Calculated properties

RbOH (Cmcm, orthorhombic) (-1% biaxial strain in the (001) plane) was studied in DFT-PBE, where its lattice constant a equals 4.177 Å, its lattice parameter b equals 12.33 Å, its cell parameter along the c axis equals 4.239 Å, its calculated density equals 3.117 g/cc, its average nearest-neighbor distance equals 1.573 Å and its smallest first-neighbour distance of rubidium equals 2.770 Å. Experimentally, unstrained RbOH (B33, Cmcm) has a density of 3.203 g/cm³.
W<sub>2</sub>Mo<sub>2</sub>SeTe<sub>7</sub> (Pm, monoclinic) (-1% uniaxial strain along [010]) was studied in rev-vdW-DF2, where its lattice constant a equals 6.082 Å, its lattice parameter b equals 3.473 Å, its cell parameter along the c axis equals 14.03 Å, its calculated density equals 8.583 g/cc, its average nearest-neighbor distance equals 2.684 Å and its smallest first-neighbour distance of molybdenum equals 2.566 Å.
vanadium iron cobalt antimonide (V<sub>5</sub>Fe<sub>3</sub>CoSb<sub>4</sub>) (R3m, rhombohedral) was studied in DFT-PBE, where its lattice constant a equals 4.170 Å and its cell parameter along the c axis equals 40.53 Å.
barium chromium oxide (BaCr<sub>7</sub>O<sub>12</sub>) (Im-3, cubic) was studied in PBE+U, where its lattice constant a equals 7.548 Å.
cobalt nickel carbide (Co<sub>3</sub>NiC<sub>2</sub>) (Pm, monoclinic) (+1.2% biaxial strain in the (001) plane) was studied in DFT-PBEsol, where its lattice constant a equals 4.344 Å, its lattice parameter b equals 2.876 Å, its cell parameter along the c axis equals 4.311 Å, its calculated density equals 8.002 g/cc, its average nearest-neighbor distance equals 1.872 Å and its smallest first-neighbour distance of nickel equals 1.913 Å.
SiSeBr<sub>2</sub> (C2/m, monoclinic) was studied in rev-vdW-DF2, where its lattice constant a equals 14.86 Å, its lattice parameter b equals 3.289 Å, its cell parameter along the c axis equals 9.579 Å, its calculated density equals 4.225 g/cc, its average nearest-neighbor distance equals 2.357 Å and its ∠(a, c) of the conventional cell equals 116.4 deg.
Within DFT-PBEsol, yttrium indium gallium nitride (YInGa<sub>2</sub>N<sub>4</sub>) (Pmmm, orthorhombic) (at 10 GPa) is found to have a lattice constant a of 3.177 Å, a lattice parameter b of 4.513 Å, a cell parameter along the c axis of 6.249 Å, a calculated density of 7.398 g/cc, an average nearest-neighbor distance of 2.218 Å and a smallest first-neighbour distance of yttrium of 2.256 Å.
magnesium zinc oxide (MgZn<sub>3</sub>O<sub>4</sub>) (Cm, monoclinic) (at 5 GPa) was studied in DFT-PBEsol, where its lattice constant a equals 11.66 Å, its lattice parameter b equals 3.223 Å, its cell parameter along the c axis equals 5.548 Å, its calculated density equals 5.149 g/cc, its average nearest-neighbor distance equals 1.947 Å and its smallest first-neighbour distance of zinc equals 1.946 Å.